Computed values

orthorhombic ScFe<sub>5</sub>Ga<sub>7</sub> in Imm2, no. 44; PBEsol+DMFT; maximum long-time d-shell magnetic moment in the paramagnetic phase 1.725 Bohr magnetons; max. instantaneous d moment 2.286 Bohr magnetons
ZrV2B2 in I4/mmm, (100) surface, 10.2 Å film; HSE06 (remark: doubtful: it includes the strain energy of another functional's geometry); specific surface energy 3.33 J/m²
TaSSe, sheet; LDA; theoretical energy gap between occupied and unoccupied states 0.000 eV
tetragonal Hf<sub>3</sub>Se<sub>2</sub> in I4/mmm, no. 139; rVV10; DOS near E<sub>F</sub> (about ±0.2 eV) 0.335 states/eV per atom; isotropic shear modulus μ (Hill approximation) 44.42 GPa; isotropic Young's modulus in the Voigt–Reuss–Hill (VRH) scheme 108.2 GPa; single-crystal elastic constant C11 177.6 GPa; single-crystal elastic constant C12 90.33 GPa; single-crystal elastic constant C13 27.48 GPa
K3ScCl6 in R-3, neutral Cl vacancy, 30-atom cell; PBEsol; total spin magnetic moment of the cell 1 Bohr magnetons; highest spin moment of any atom 0.254 Bohr magnetons
trigonal Co<sub>6</sub>PdNi in P3m1, no. 156, (11-20) facet, 5.0 Å thin film; HSE06 (remark: doubtful: the run may have ended in a false, metastable or unconverged electronic or spin state); DOS near E<sub>F</sub> (about ±0.2 eV) 0.196 states/eV per atom; spin polarisation in the vicinity of the Fermi level 14.63 %; highest spin moment of any atom 2.273 Bohr magnetons
tetragonal AgAlSe<sub>2</sub> in P4<sub>2</sub>/m, no. 84, (101) facet, 4.3 Å thin film; HSE06; E<sub>vac</sub> − E<sub>VBM</sub> 6.25 eV
tetragonal MgRu<sub>2</sub>Al<sub>3</sub> in P4/mmm, no. 123; r2SCAN (remark: doubtful); DOS near E<sub>F</sub> (about ±0.4 eV) 0.248 states/eV per atom